gaseous TeS2, name: tellurium disulfide / G0W0@ωB97X-D3(BJ)//ωB97X-D3(BJ) / IE of occupied level 1, numbered from the top with degenerate levels merged: 9.5 eV
bare ruthenium (0001) substrate, band of the wag of CH2 bonded to three Ru (one mode per cell) at the reacting site after the step Me* → CH2* + H* (earlier: Me is adsorbed alone), 1.0 nm² per periodic cell / rev-vdW-DF2 (remark: not checked against measurements; the product may have lower forms) / IR band intensity per simulation cell (electric field along the surface normal): 0.0 km/mol
polar Pca2₁ phase of HfO2 with 6.25 cat.% La and 6.25 cat.% V, stress-free, one Hf28La2V2O64 SQS, monodomain, 1 = long axis, 3 = polarization direction with fluorite as the nonpolar reference / hybrid DFT (HSE06) (remark: not checked against measurements; functionals disagree widely) / film piezoelectric modulus d33,f under substrate clamping, along c: -2.04 pm/V
Zr_Rh at the Σ5 (310)[001] STGB of CsCl-type RhAl, solute coverage of one atom per 0.84 nm² / DFT-PBEsol (remark: not checked against measurements) / Δ(2γ_int) per solute atom in the Rice-Wang model, solute at its most stable site on either fracture surface (negative = embrittling): -0.37 eV
Cu (Fm-3m), cleavage through a sheet of Al on Cu sites in the (111) plane, 18.09 Al per nm² or 1 per primitive cell of the plane, neutral cell, cut between atomic planes 2.06 Å apart, with Al in the crystal before cleaving / DFT (r2SCAN) / partial charge on aluminum from Bader analysis: 0.66 e / minimum Al-Al distance: 2.527 Å / elongation along the sheet normal: 0.14 Å
AlN (aluminium nitride), N self-interstitial adjacent to the N self-interstitial (N_i–N_i), charge -1, spin 1/2, about C1 symmetry, nucleus: N with 1 N at 1.33 Å and 3 Al at 1.90 to 2.04 Å, part of the defect and with the most spin / hybrid DFT (HSE06) / principal component of A(¹⁴N) with the smallest absolute value: -11.3 MHz / intermediate-magnitude principal value of the ¹⁴N hyperfine tensor: -12.3 MHz / principal ¹⁴N hyperfine coupling constant of largest magnitude: 73.1 MHz / core spin-polarisation contribution to the ¹⁴N Fermi contact term: -27.8 MHz
second intermediate in the aqueous cleavage of the Si-Si bond of SiH3-SiH3 (a cluster model of silicon) by OH⁻, 2 further explicit waters, etchant at 1 mol/L, associative path; at this point: with the bond broken and a new group on the center / B3LYP-D4/C-PCM / r(Si–Si_leaving): 4.083 Å / new Si–O bond length: 1.658 Å / entering group–reaction centre–leaving group bond angle: 50 deg
(111)-twinned MnP-type NiSi with Si replaced by C at the twin boundary, boundary loaded with 0.88 solute atoms per nm² / DFT-PBEsol (remark: not checked against measurements) / most-stable-site segregation energy, bulk NiSi same-site reference, negative when bound: -1.19 eV
pristine (110) surface of rutile SnO2, ordered monolayer of the amine C10H6F17N (R-NH2 → RNH2*, R = 1H,1H,2H,2H-perfluorodecyl), areal density 1.86 nm⁻², 2-molecule supercell / optB88-vdW on rev-vdW-DF2 geometries (remark: not checked against measurements; sensitive to the slab's thickness) / grafting energy per molecule from the vapour onto the ungrafted surface (favourable when negative): -3.04 eV
m-HfO2(010) clad between Mo(110) electrode layers, added O atom (bonded to 2 Hf at 2.10 to 2.29 Å and 3 Mo at 2.19 to 2.27 Å; 1.5 Å outside the electrode's outer plane) at interstitial O (1.5 Å outside the electrode's outer plane) in a stack / PBEsol ΔSCF on r²SCAN geometries (remark: atoms' shifts narrowly missed their lab check; one small model of the interface; the shift's zero is unsure by a few tenths of an eV) / oxygen 1s core-electron binding energy relative to its average between 3 and 5.5 Å from the metal in defect-free monoclinic HfO2(010): 0.37 eV / initial-state O 1s binding-energy shift with respect to the mean peak position 3–5.5 Å from the metal in monoclinic HfO2(010) without the defect: 0.99 eV / core-hole screening contribution to the O 1s BE shift, referenced to the average over sites 3–5.5 Å from the metal in defect-free m-HfO2(010): -0.62 eV
hydroxylated monoclinic HfO2(-111), with 2.3 terminal OH and 2.3 bridging OH per nm², band of the antisymmetric deformation of CH3 bonded to Al (2 modes per cell) at the reacting site after the step O-H* + AlMe3 → O-AlMe2* + CH4, 1.3 nm² cell / r²SCAN+rVV10 (remark: such values missed their lab check in r2SCAN+rVV10; the product may have lower forms) / intensity-weighted ⟨ν̃_harm⟩: 1439 1/cm / harmonic wavenumber after deuteration (H → D): 1040 1/cm
MgO (magnesium monoxide), Ti-for-Mg substitution adjacent to a B-for-Mg substitution (Ti_Mg–B_Mg), Cs-symmetric defect, net charge +3 / DFT (r2SCAN) / average B–O bond length over 3 bonds to the defect B: 1.406 Å / total spin magnetic moment: 0 μB
α-cristobalite SiO2(101) slab bearing 4.9 single silanols (≡Si-OH) per square nanometer of surface, gain peak (mostly the antisymmetric deformation of CH3 bonded to C) in the infrared difference spectrum (after less before, reacting groups only, field normal to the surface, 20 cm-1 line width) of the step O-HfCl3* + iPrOH → O-HfCl2(OiPr)* + HCl (earlier: HfCl4 binds at O-H and loses Cl as HCl), 1.6 nm² per periodic cell / r²SCAN+rVV10 (remark: not checked against measurements; the product may have lower forms) / IR band strength gained per cell, quoted for a single line with the same peak height: 5.8 km/mol
Cl/Rh(100) adlayer system with atomic Cl, slab cell with a surface area of 1.16 nm² / r²SCAN+rVV10//rev-vdW-DF2 / average formation energy per adsorbed species at 0.9 per square nanometre, relative to Cl2 in the gas phase: -2.77 eV / average formation energy per adsorbed species at 3.4 per square nanometre, relative to Cl2 in the gas phase: -2.74 eV / average formation energy per adsorbed species at 5.2 per square nanometre, relative to Cl2 in the gas phase: -2.60 eV / average formation energy per adsorbed species at 6.9 per square nanometre, relative to Cl2 in the gas phase: -2.45 eV / average formation energy per adsorbed species at 7.7 per square nanometre, relative to Cl2 in the gas phase: -2.33 eV / average formation energy per adsorbed species at 8.6 per square nanometre, relative to Cl2 in the gas phase: -2.24 eV
O dangling bond (backed by three Hf) with Cl in place of the O near the interface of amorphous HfO2 on monolayer MoS2, 2.0 angstroms inside the HfO2 (amorphous) from interface 1 / r²SCAN+rVV10 (remark: one site in one model; not checked against measurements) / passivation reaction energy (negative if exothermic) exchanging atoms with Cl2 molecules and O2 molecules (Fermi level at mid-gap of monolayer MoS2): -0.31 eV
hafnon (hafnium(IV) silicate), W-for-Si substitution (W_Si) / DFT (r2SCAN) (remark: the spin is unsure) / m_loc(W), q = +1, PAW-sphere projection: 0.74 μB / m_loc(W), q = 0, PAW-sphere projection: 1.51 μB / m_loc(W), q = -1, PAW-sphere projection: 2.23 μB / m_loc(W), q = -3, PAW-sphere projection: 0.66 μB
Cl-terminated Si(100)-(2×1) (one Cl per dimer atom), etch step (*Si)2(*SiCl)SiCl + ClF(g) → (*Si)2SiClF + *SiCl2 (ClF breaking the Si-Si dimer bond), A_cell = 1.18 nm² / rev-vdW-DF2//r²SCAN+rVV10 (remark: r2SCAN+rVV10 missed its lab check on barriers; a lower path may exist; for an etchant aimed at that atom, though a free one may go elsewhere; the molecule's second half may instead land elsewhere or escape) / reverse activation energy: 3.83 eV
Ge(111) whose top-layer Ge atoms each carry one H, etch step I(g) → I (on its neighbour Ge), with the surface's Ge-Ge (the named bond) parted, which frees GeI3 (the first reaction of I• near the Ge-Ge back bond of (*Ge)GeI3), 1.25 nm² slab cell / HSE06-D3(BJ)//r²SCAN+rVV10 (remark: not checked against measurements; without the halogen atom's spin-orbit coupling) / adsorption energy of the unreacted molecule (negative = exothermic): -0.63 eV / ΔE from the separated reactants to the product: -1.08 eV
P-doped amorphous SiO2 (PSG) with eight Si atoms for every P atom (simulation cell Si32P4O74), reaction P=O + HCl → P(Cl)-OH of one molecule with one P=O bond, 1.45 Å P=O bond (chosen for low TS and low product), P attacked with 4 O neighbours, the O of the double bond with 1 P neighbours / transition-state theory on r²SCAN+rVV10 (remark: not checked against measurements; the glass is a bond-switching model; may be several orders of magnitude too high; rough, as the saddle's unstable mode wasn't resolved; a higher saddle may lie on the way; no tunnelling or back reaction) / log10 of the reaction rate constant k in s⁻¹ at 25 °C, starting from the molecular precursor state beside the bond: 11.1 / decadic logarithm of the rate in s⁻¹, normalised per bond, with the dissolved molecules in equilibrium with 1 bar of gas at 25 °C: -11.7
P42/nmc tetragonal HfO2 containing 3.12% magnesium and 3.12% molybdenum on the metal sites, relaxed lattice parameters and positions (zero stress), one Hf30MgMoO64 SQS, no configurational averaging / r²SCAN+rVV10 (remark: the cell is held, and may deform if free) / effective frequency of the polar lattice vibrations: 178 1/cm
gaseous Bi(NMe2)2, name: bis(dimethylamido)bismuth / binary-encounter-Bethe (BEB) theory on G0W0 levels//ωB97X-D3(BJ) (remark: not checked against measurements) / 50 eV total electron ionisation (EI) cross-section: 22.4 Å² / 70 eV total electron ionisation (EI) cross-section: 23.2 Å² / 100 eV total electron ionisation (EI) cross-section: 22.1 Å² / 200 eV total electron ionisation (EI) cross-section: 17.1 Å² / 500 eV total electron ionisation (EI) cross-section: 9.81 Å² / 1000 eV total electron ionisation (EI) cross-section: 5.89 Å²
gas-phase proton-transfer reaction MoI4 + H2O2 → Mo(OOH)I3 + HI / ωB97X-D3(BJ) / ΔrS(298 K, 1 bar): 2.5 J/(mol K) / zero-point energy difference (products minus reactants): -10.8 kJ/mol
gas-phase protolysis of the Ru–Cp bond in Ru(C2H5)Cp(CO)2 by HBr, giving Ru(C2H5)Br(CO)2 + CpH / transition-state theory with Eckart tunneling on PBE0-D3(BJ)//ωB97X-D3(BJ) (remark: the same calculation in ωB97M-V missed its lab check on rates) / log10 k_HPL at 100 °C (k in cm³/molecule/s): -29.3 / log10 k_HPL at 200 °C (k in cm³/molecule/s): -26.0 / log10 k_HPL at 300 °C (k in cm³/molecule/s): -23.9 / log10 k_HPL at 400 °C (k in cm³/molecule/s): -22.3
prereaction complex for the ligand exchange TaH2(CH3)Cl2(g) + AlH3(g) → TaH3Cl2(g) + AlH2(CH3)(g), multiplicity: singlet / PW6B95-D3(BJ)//ωB97X-D3(BJ) (remark: not checked against measurements) / ΔH_298 with respect to the isolated reactants: -153.9 kJ/mol